DFT results

| Crystal | Space group | Theory | Remark | Mean electron effective mass [m_e] |
|---|---|---|---|---|
| In₅P₃S₃ | Pmm2 | MS1 | - | 0.15 |
| NaCd₂GaSe₂S₂ | Fmm2 | r²SCAN | - | 0.18 |
| Rb4GaBr5 | I4 | GGA-PBEsol | - | 0.70 |
| HfZr₃I₈ | R3m | v2-sregTM | - | 0.52 |
| ZrTi2Ni3Si3 | P3m1 | LDA | - | 0.79 |
| AgCd₂InO₄ | I4̄2m | HSE | - | 0.16 |
| InBiS₃ | C2/m | TASK | - | 0.68 |
| GaMoO₄F | P4/nmm | HSE12s | - | 1.40 |
| Cs₂SnH₆ | Fm3̄m | r2SCAN+SOC | - | 0.43 |
| K₂CdGeSe₄ | I4̄ | HSE | - | 0.29 |
| KRbLaYTe₄ | P2/m | r2SCAN+D3(BJ)-ATM | doubtful | 0.53 |
| Cs2Au2Zn2TeSe3 | Cm | r²SCAN | doubtful | 0.34 |
| In₂AlGaSe₆ | P1 | MS2 | - | 0.20 |
| W₂STe₂Se | Cm | r2SCAN+rVV10 | - | 0.50 |
| CsRbLi₂Se₂ | P4mm | OFR2 | - | 0.29 |
| Al₂Ga₂TeSe₂S | Pm | r2SCAN+D3(BJ) | doubtful | 0.39 |
| CuAgCdSnSTe3 | P1 | HSE | - | 0.09 |
| dilanthanum tritelluride | R3̄c | GGA-PBEsol | - | 0.90 |
| Pb4SSeTe2 | R3m | r²SCAN | - | 0.67 |
| Al₄P₂AsSb | P3m1 | r²SCAN | - | 0.38 |
| In4Al2AsP5 | P3m1 | r²SCAN | - | 0.11 |
| Cd4SSe2Te | Cm | r²SCAN | - | 0.10 |
| KAgSO4 | I-4 | r²SCAN | - | 0.62 |
| Zn₄Se₃Te | Cm | r²SCAN | - | 0.13 |